Calculated properties

With transition-state theory on r2SCAN+rVV10, we obtain for the reaction Si-O + HF → Si-F + H-O of one molecule with one Si-O bond in amorphous silicon oxycarbide with 9% C and no H (modelled as Si42C10O64) (at one 1.63 Å bond picked as typical, with the attacked Si bonded to 4 O, and the leaving O to 2 Si at an angle of 134° to the bond) (remark: not checked against measurements; the glass is a bond-switching model; the attacked bond doesn't fully break; no tunnelling or back reaction) a lg A at 900 °C (prefactor A in s⁻¹, incl. ZPVE contribution) of 12.8.